First-principles data

| Compound | System | Functional | Remark | Result |
|---|---|---|---|---|
| glassy Si3N4 | reaction Si-N + H2 → Si-H + H-N of one molecule with one Si-N bond, at one 1.74 Å bond picked as typical, with the attacked Si bonded to 4 N, and the leaving N to 3 Si at angles of 109° and 130° to the bond, with the molecule beside it, before it reacts | r²SCAN+rVV10 | a learned potential made the glass | distance from the attacked Si to the leaving N 1.75 Å; distance from the attacked Si to the molecule's attacking H 2.60 Å; distance from the molecule's attacking H to the transferred H 0.74 Å; distance from the leaving N to the transferred H 2.12 Å |
| silicon-rich hydrogenated amorphous silicon nitride (SiN:H) with 13% H (modelled as Si52N56H16) | reaction Si-N + H2O → Si-OH + H-N of one molecule with one Si-N bond, at one 1.75 Å bond picked for a low transition state, with the attacked Si bonded to 3 N and 1 Si, and the leaving N to 1 H and 2 Si at angles of 109° and 123° to the bond, in the product | r²SCAN+rVV10 | the glass is a bond-switching model; the attacked bond doesn't fully break | distance from the attacked Si to the leaving N 2.05 Å; distance from the attacked Si to the molecule's O 1.68 Å; distance from the molecule's O to the transferred H 2.32 Å; distance from the leaving N to the transferred H 1.02 Å |
| a-SiCN:H (39 at.% H, Si36N22C28H54) | reaction Si-N + H2S → Si-SH + H-N of one molecule with one Si-N bond, at one 1.75 Å bond picked as typical, with the attacked Si bonded to 1 N and 3 C, and the leaving N to 3 Si at angles of 119° and 143° to the bond, with the molecule beside it, before it reacts | r²SCAN+rVV10 | the glass is a bond-switching model | distance from the attacked Si to the leaving N 1.75 Å; distance from the attacked Si to the molecule's S 4.37 Å; distance from the molecule's S to the transferred H 1.36 Å; distance from the leaving N to the transferred H 4.83 Å |
| amorphous Si2N2O | reaction Si-N + HBr → Si-Br + H-N of one molecule with one Si-N bond, at one 1.75 Å bond picked as typical, with the attacked Si bonded to 2 O and 2 N, and the leaving N to 3 Si at angles of 131° and 132° to the bond, at the transition state | r²SCAN+rVV10 | a learned potential made the glass | distance from the attacked Si to the leaving N 2.51 Å; distance from the attacked Si to the molecule's Br 2.58 Å; distance from the molecule's Br to the transferred H 1.91 Å; distance from the leaving N to the transferred H 1.06 Å |
| amorphous SiBCN with 8% H (modelled as Si28B24N54C8H10) | reaction Si-N + HF → Si-F + H-N of one molecule with one Si-N bond, at one 1.86 Å bond picked for a low transition state, with the attacked Si bonded to 3 N and 1 C, and the leaving N to 3 Si at angles of 107° and 119° to the bond, in the product | r²SCAN+rVV10 | the glass is a bond-switching model; the attacked bond doesn't fully break | distance from the attacked Si to the leaving N 2.17 Å; distance from the attacked Si to the molecule's F 1.67 Å; distance from the molecule's F to the transferred H 2.48 Å; distance from the leaving N to the transferred H 1.02 Å |
| a-SiN:H with 20 at.% H (Si44N62H26 model) | reaction Si-N + HF → Si-F + H-N of one molecule with one Si-N bond, at one 1.76 Å bond picked as typical, with the attacked Si bonded to 4 N, and the leaving N to 1 H and 2 Si at angles of 103° and 121° to the bond, with the molecule beside it, before it reacts | r²SCAN+rVV10 | the glass is a bond-switching model | distance from the attacked Si to the leaving N 1.79 Å; distance from the attacked Si to the molecule's F 3.52 Å; distance from the molecule's F to the transferred H 1.00 Å; distance from the leaving N to the transferred H 1.53 Å |
| H-containing amorphous SiOCN (11 at.% H, simulated as Si40O40N18C10H14) | reaction Si-N + H2O → Si-OH + H-N of one molecule with one Si-N bond, at one 1.76 Å bond picked as typical, with the attacked Si bonded to 2 O and 2 N, and the leaving N to 3 Si at angles of 119° and 124° to the bond, in the product | r²SCAN+rVV10 | the glass is a bond-switching model | distance from the attacked Si to the leaving N 2.92 Å; distance from the attacked Si to the molecule's O 1.64 Å; distance from the molecule's O to the transferred H 2.05 Å; distance from the leaving N to the transferred H 1.02 Å |
| a-SiCN:H (21 at.% H, Si46N32C26H28) | reaction Si-N + NH3 → Si-NH2 + H-N of one molecule with one Si-N bond, at one 1.81 Å bond picked as typical, with the attacked Si bonded to 3 N and 1 C, and the leaving N to 3 Si at angles of 113° and 121° to the bond, at the transition state | r²SCAN+rVV10 | the glass is a bond-switching model; other bonds change too; the search may have missed a lower form | distance from the attacked Si to the leaving N 2.05 Å; distance from the attacked Si to the molecule's N 2.53 Å; distance from the molecule's N to the transferred H 2.01 Å; distance from the leaving N to the transferred H 1.03 Å |